DFT (r2SCAN) run on InGaZnO4 in the amorphous phase, O atom (bonded to 1 In and 3 Zn; 2.77 Å from the defect) at interstitial H (charge -1; as H on metal; nearest metals In at 1.9 Å, Zn at 2.1 Å, Ga at 2.1 Å, Zn at 2.3 Å and In at 3.1 Å) (remark: not checked against measurements; a learned potential made the glass; usually not the lowest form at this charge; without the cell's charged background, about 0.2 eV higher per unit of positive charge; with the core hole its sign may differ) finished: initial-state O 1s binding energy relative to the average for oxygen in the defect-free film = -0.23 eV, initial-state contribution to the O 1s binding energy shift, referenced to the same atom with no defect present = -0.11 eV
HSE06 ΔSCF on r²SCAN+rVV10 geometries run on hydroxylated α-quartz SiO2(0001) (9.7 geminal OH/nm²), N atom (in C8H25N4Zr; bonded to H, 2 C and Zr; donating an H bond to O) of reacted Zr(NMe2)4 (turned into C8H25N4Zr (with H from the slab, on O)), surface coverage 0.70 nm⁻² (remark: its lab check passed, but had no case like this; other products may be lower) finished: nitrogen 1s ionisation energy referred to the adsorbate-free surface's vacuum level after calibration against a single measured line = 405.29 eV
r²SCAN+rVV10 run on 1,2,4-triazole adsorbed on Ru(0001), with a full layer of H in fcc hollows, coverage 0.99 per nm², intact finished: shortest bond from adsorbate N to surface Ru = 2.36 Å, largest C-N bond length change, adsorbed minus free molecule = -0.010 Å, largest N-H bond length change, adsorbed minus free molecule = 0.010 Å, maximum adsorption-induced N–N bond length change = -0.003 Å
harmonic transition-state theory on r²SCAN+rVV10//rev-vdW-DF2 run on reaction Mo(C6H6)2* → Mo(cyclo[CCHCHCHCHCH])(C6H6)* + H* on Mo(110) precovered with 9.1 NH per nm², slab area 1.75 × 10⁻¹⁴ cm² per cell (remark: the same calculation in rev-vdW-DF2 missed its lab check on clean surfaces' barriers; the barrier may be too high, as the path starts above the reactants' lowest state; the layer rearranges into a higher form than its reference, and a lower one may exist; any barrier to entering the layer is left out; may be too fast, as any rise to the separated fragments isn't counted) finished: base-10 logarithm of the reaction probability per incident gas molecule at 300 °C, if not blocked by the layer = 0.0
ωB97M-V//r²SCAN+rVV10 run on (0001) surface of β-Si3N4 with 6.0 OH and 6.0 NH groups per square nanometre, dimethylbis(methylcyclopentadienyl)hafnium adsorbed, 1.50 nm² of surface per supercell (remark: not checked against measurements; the slab has a lower form) finished: molecular E_ads, negative for exothermic adsorption = -0.90 eV
r²SCAN with a full core hole run on amorphous In-Ga-Zn oxide (In:Ga:Zn = 5:1:3), O atom (neighbours Zn at 2.06 Å (which has 5 O), In at 2.09 Å (5 O), In at 2.12 Å (6 O), In at 2.46 Å (5 O)), defect-free, quenched sample 3, 1 eV broadening, energy scale calibrated to ZnO's measured peak (remark: not checked against measurements; a learned potential made the glass) finished: O K-edge absorption cross section at the 1st of 2 peaks = 0.92 Mb, oxygen K-edge photoabsorption cross section at peak 2 of 2 = 0.78 Mb
optB88-vdW//rev-vdW-DF2 run on AlH(CH3)2F* + TiF3* -> Al(CH3)2F* + TiHF3* on γ-TiAl(110) with Al termination (remark: this method puts whole depositions too far uphill) finished: ΔE_r (each adsorbed species calculated separately) = -0.49 eV
DFT (r2SCAN) run on amorphous multicomponent oxide with In, Ga and Zn cations in a mole ratio of 2:2:1, In atom (bonded to 5 O and 1 H; to 5 O without the defect; 2.04 Å from the defect) at interstitial H (charge -1; as H on metal; nearest metals In at 1.9 Å, In at 2.0 Å, In at 2.2 Å, Zn at 2.9 Å and Ga at 3.2 Å) (remark: not checked against measurements; a learned potential made the glass; usually not the lowest form at this charge; without the cell's charged background, about 0.2 eV higher per unit of positive charge; with the core hole its sign may differ) finished: initial-state In 1s binding energy relative to the average for indium in the defect-free film = -0.22 eV, initial-state contribution to the In 1s binding energy shift, referenced to the same atom with no defect present = -0.16 eV
r²SCAN+rVV10 run on HfO2 glass, reaction Hf-O + H2 → Hf-H + H-O of one molecule with one Hf-O bond, scission of one 1.91 Å bond chosen for its low-energy product, with 6 O around the attacked hafnium and 2 Hf subtending 140° at the leaving oxygen (remark: this method missed its lab check on reaction energies; a learned potential made the glass; the search is unsure in glasses with a metal; the attacked bond doesn't fully break) finished: ΔG of reaction at 25 °C, 1 bar per gas = 0.69 eV, ΔG of reaction at 400 °C, 1 bar per gas = 1.22 eV, ΔG of reaction at 900 °C, 1 bar per gas = 1.94 eV
PBEsol ΔSCF on r²SCAN+rVV10 geometries run on OH/H-terminated Si(100)-(2×1) (one of each per dimer, all OH on the same side of the dimer row), surface Si atom (bonded to H and 2 Si, and to O of the adsorbate; 1.0 Å below the adsorbate-free surface's top heavy atom) beside reacted RuO4 (split into O2Ru (on Si) and 2 × O (on Si)), surface coverage 0.85 nm⁻² (remark: its lab check passed, but had no case like this; other products may be lower) finished: silicon 2p3/2 ionisation energy referred to the adsorbate-free surface's vacuum level after calibration against a single measured line = 104.65 eV, Si 2p3/2 binding energy shift relative to the substrate peak = 0.94 eV
DFT (r2SCAN) run on Ir [Fm-3m, No. 225], unsupported (111) film with a thickness of 1.11 nm, made, slab of 5 atomic layers, ordered O adlayer (7.8 atoms/nm²) on the top surface finished: separation of atomic planes 1 and 2 from the top after relaxation = 2.260 Å, separation of atomic planes 2 and 3 from the top after relaxation = 2.216 Å, separation of atomic planes 3 and 4 from the top after relaxation = 2.218 Å
DFT (r2SCAN) run on Cu [Fm-3m, No. 225], interstitial C paired with Mn substituting for Cu, separated by 1.86 Å, 4 host atoms adjacent to both, 5 Cu around C, 108-site supercell (remark: not checked against measurements) finished: binding energy (positive for attraction) = 0.386 eV